Simulation summary

RPBE on r²SCAN geometries run on Nb2N (P-31m), Ge solute, rich limits set by the pure elements or spontaneous vacancies, ignoring other compounds (remark: the same calculation in r2SCAN missed its lab check) finished: equilibrium activation energy Q for diffusion via Nb vacancies in the Nb-rich limit, measured from its lowest-energy site = 5.41 eV, N-rich equilibrium activation enthalpy of diffusion via V_Nb, with its most stable site as the zero of energy = 3.81 eV